GaCo2La2 (R-3m)
functional: HSE
E_f: 0.0 eV atom⁻¹

In2AgPt3 (P4/mmm)
functional: PET-OMAD-S (machine-learned potential)
E_f: -0.3 eV atom⁻¹

Ta5Nb3 (P4/mmm)
functional: LAK
remark: doubtful: it includes the strain energy of another functional's geometry
E_f: 0.0 eV atom⁻¹

Ga2CoTa (Cmcm)
functional: GGA-PBEsol
E_f: -0.3 eV atom⁻¹

HgIrTe4 (P2/m)
functional: rev-vdW-DF2
remark: doubtful: it includes the strain energy of another functional's geometry
E_f: -0.1 eV atom⁻¹

Ta5C3P2 (R-3m)
functional: GGA-PBEsol
E_f: -0.8 eV atom⁻¹

Pd4AuY (F-43m)
functional: PET-OMat-S (machine-learned potential)
E_f: -0.6 eV atom⁻¹

NiPtRu2Si4 (Amm2)
functional: GGA-PBEsol
E_f: -0.6 eV atom⁻¹

Ga2CdSiO6 (P-6m2)
functional: rev-vdW-DF2
E_f: -1.6 eV atom⁻¹

zirconium germanate (ZrGeO4) (I41/amd)
functional: HSE
E_f: -2.7 eV atom⁻¹

RhSrO6Cl (P312)
functional: TPSS
remark: doubtful: it includes the strain energy of another functional's geometry
E_f: -0.6 eV atom⁻¹

Rh2MgBa3O8 (P-3m1)
functional: MS-PBEl
remark: doubtful: it includes the strain energy of another functional's geometry
E_f: -1.7 eV atom⁻¹

SnTiHfS6 (R-3), R-3 ordering, 100% unlike pairs
functional: MACE-MPA-0+D3(BJ) (machine-learned potential)
remark: doubtful: it relaxed to a cell whose proportions differ from the given one's by over 8%
E_f: -1.2 eV atom⁻¹

Al2Cu3Sr (P6/mmm)
functional: SevenNet-0 (machine-learned potential)
E_f: -0.3 eV atom⁻¹

GeAs2S2Te2 (Imm2)
functional: r²SCAN
E_f: 0.1 eV atom⁻¹

Sn4PdNiRu2Ta4 (I-4)
functional: GGA-PBEsol
E_f: -0.3 eV atom⁻¹